{"compound": "SiO2(101) (α-cristobalite, 4.9 single silanols/nm²)", "system": "band of the O-H stretch of weakly hydrogen-bonded OH bonded to Si (the lower in wavenumber of 2 such; 2 modes per cell) at the reacting site before the step O-H* + SiPh(OMe)3 → O-SiPh(OMe)2* + MeOH, slab model with a cell area of 1.6 nm²", "method": "r²SCAN+rVV10", "remark": "such values missed their lab check in r2SCAN+rVV10; rough for a hydrogen-bonded group", "anharmonic wavenumber (Morse estimate) [cm-1]": 3499}
{"compound": "amorphous ternary oxide containing gallium and zinc in a mole ratio of 5 to 1", "system": "O atom (neighbours Ga at 1.82 Å (which has 4 O), Ga at 1.94 Å (4 O), Ga at 1.94 Å (5 O); H at 2.29 Å; 2.29 Å from the defect) at an O vacancy with one H 2.2 Å away (charge -1; as H on metal; the missing O was bonded to 2 Ga and 1 Zn; the metals nearest to the vacant site are Ga at 1.4 Å, Ga at 1.6 Å, Zn at 2.4 Å, Ga at 2.7 Å and Zn at 3.1 Å)", "method": "LAK on r²SCAN geometries", "remark": "such values missed their lab check; a learned potential made the glass; metals trap two of the electrons", "quadrupole coupling C_Q of ¹⁷O [MHz]": 5.09, "field-gradient asymmetry η": 0.38}
{"compound": "Si4O5N2 on Si(001)", "system": "O atom (bonded to 2 Si at 1.60 to 1.61 Å with an angle of 153°; 3.2 Å from the defect's centre; 2.8 Å into the amorphous Si4O5N2 from the interface) at a Si dangling bond (backed by three Si, a model of the Pb1 centre) with added F (charge 0; 0.4 Å into the Si from the interface) in a stack", "method": "r²SCAN ΔSCF on HSE06 geometries", "remark": "atoms' shifts narrowly missed their lab check; one small model of the interface", "core-level O 1s binding-energy shift (relative to the same atom without the defect) [eV]": -0.08}
{"compound": "amorphous ternary oxide containing gallium and zinc in a mole ratio of 1 to 2", "system": "O atom (neighbours Ga at 1.88 Å (which has 4 O), Zn at 1.90 Å (3 O), Zn at 1.94 Å (4 O), Zn at 2.31 Å (5 O); 2.48 Å from the defect) at an O vacancy holding one H (charge +1; as H on metal; the missing O was bonded to 1 Ga and 2 Zn; nearest metals Ga at 1.7 Å, Zn at 2.0 Å, Zn at 2.1 Å, Ga at 3.0 Å and Zn at 3.4 Å)", "method": "LAK on r²SCAN geometries", "remark": "such values missed their lab check; a learned potential made the glass", "quadrupole coupling C_Q of ¹⁷O [MHz]": 3.08, "field-gradient asymmetry η": 0.29}
{"compound": "gaseous Si(SiCl3)", "system": "name: (trichlorosilyl)silicon", "method": "G0W0@ωB97X-D3(BJ)//ωB97X-D3(BJ)", "remark": "not checked against measurements", "binding energy of occupied level 13 (counted from the highest, with levels of like energy grouped) [eV]": 18.0, "binding energy of occupied level 14 (counted from the highest, with levels of like energy grouped) [eV]": 18.1, "binding energy of occupied level 15 (counted from the highest, with levels of like energy grouped) [eV]": 25.6, "binding energy of occupied level 16 (counted from the highest, with levels of like energy grouped) [eV]": 26.5}
{"compound": "MFM capacitor of tetragonal (P4mm) KNbO3 (001) with its Ru-terminated RuAl(001) top and bottom electrodes shorted", "system": "16 cation planes, NbO2/KO terminated (bottom/top), CsCl-type RuAl electrodes strained to the film, abrupt monodomain model", "method": "PBEsol on r²SCAN+rVV10 geometries", "remark": "not checked against measurements; the electrode is strained by up to 5.8%; sensitive to the k-mesh; carriers spilled into the film in r2SCAN+rVV10, so barriers and fields reflect a pinned band edge, not the interface; such voltages were far off in lab checks, mostly with the wrong sign", "built-in voltage (top electron barrier minus bottom, at zero displacement field) [V]": -0.15}
{"compound": "amorphous In-Ga-Zn oxide (In:Ga:Zn = 1:2:1)", "system": "In atom (neighbours O at 2.08, 2.15, 2.19, 2.42 and 2.61 Å; H at 1.75 Å; nearest metal Ga at 2.99 Å; 1.75 Å from the defect) at interstitial H (charge -1; as H on metal; nearest metals In at 1.7 Å, Ga at 1.8 Å, Ga at 2.5 Å, Zn at 3.1 Å and Ga at 3.4 Å)", "method": "r2SCAN", "remark": "such values missed their lab check, which had only other elements; a learned potential made the glass; usually not the lowest form at this charge; includes a lasting rearrangement of the glass", "quadrupole coupling C_Q of ¹¹⁵In [MHz]": -412, "field-gradient asymmetry η": 0.77}
{"compound": "amorphous ternary oxide containing indium and zinc in a mole ratio of 2 to 1", "system": "In atom (bonded to 5 O at 2.05 to 2.40 Å), melt-quench model no. 5, without defects", "method": "HSE06 on r²SCAN geometries", "remark": "such values missed their lab check, which had only other elements; a learned potential made the glass", "quadrupole coupling C_Q of ¹¹⁵In [MHz]": 393}